Compound & Space group & System & Method & Remark & Result \\
\hline
HgZnGaSb2 & P2/m & - & DFT (PBE) & - & average DOS within approximately ±0.2 eV of the Fermi level 0.438 states/eV per atom \\
rock-salt yttrium arsenide & - & - & DFT (PBEsol) & - & average DOS within approximately ±0.2 eV of the Fermi level 0.116 states/eV per atom \\
Hf2Ti3Mo3N8 & Pm & at 5 GPa & DFT (PBE) & - & average DOS within approximately ±0.4 eV of the Fermi level 0.373 states/eV per atom \\
Hf2CSi & Pmmn, no. 59 & - & PET-OMAD-S (machine-learned potential) & - & formation energy -0.7 eV atom⁻¹ \\
Ag5CuSn2 & Pm, no. 6 & under biaxial strain of +1.6% in the (001) plane & DFT (PBEsol) & - & theoretical VBM–CBM gap 0.0 eV \\
Ca2ZrTiO6 & Fm-3m, no. 225 & - & MACE-MPA-0 (machine-learned potential) & without LO-TO splitting & maximum zone-center phonon frequency (no LO-TO splitting) 860 cm-1 \\
ordered CdS0.25Se0.75 & P4/mmm, no. 123 & - & rev-vdW-DF2 & - & formation energy -0.5 eV atom⁻¹ \\
ordered W0.5Mo0.5S2 & P-6m2, no. 187 & under biaxial strain of +0.75% in the (0001) plane & PET-OMat-S+D3(BJ) (machine-learned potential) & - & average volume per atom 18 Å³/atom \\